formula	space group	method	bulk resistivity at room temperature [μΩ·cm]
V6C3N	R3	DFT-PBEsol	63.3
Nb4TaC2N3	P-6m2	DFT-r2SCAN	35.5
Ti3Mo2Cu	P4/mmm	DFT-PBEsol	35.6
ScNi2P2	I4/mmm	DFT-r2SCAN	16.7